Crystal	Symmetry	System	Theory	Remark	Result
Ag5Sn	P-62m	+1% biaxial strain in the (0001) plane	r2SCAN	-	strain component in the direction normal to (0001) -0.813 %
indium tantalate	P2₁/c, no. 14	-	r2SCAN	-	static dielectric constant κ 20
HfV4W	F-43m	on the lattice of TiV4W	HSE06	without LO-TO splitting	ω_max(Γ) 359 cm⁻¹
InBiO4	Cmmm	-	HSE06	-	theoretical band gap 0.9 eV
Al₂ZnTi₃	P4/mmm, no. 123	-	r2SCAN	-	average volume per atom 16 Å³/atom
Ni₂Pt₇	P3̄1m, no. 162	-	HSE12s	-	theoretical band gap 0.0 eV
Ga₅N₂P₂As	Imm2, no. 44	-	r2SCAN	doubtful	directional harmonic mean hole mass ⟨1/mh*⟩⁻¹ 0.235 mₑ
AlGa₅P₄Sb₂	Pmm2, no. 25	biaxially strained by +1.5% in the (001) plane, cell otherwise fixed	HSE06	-	theoretical band gap 1.0 eV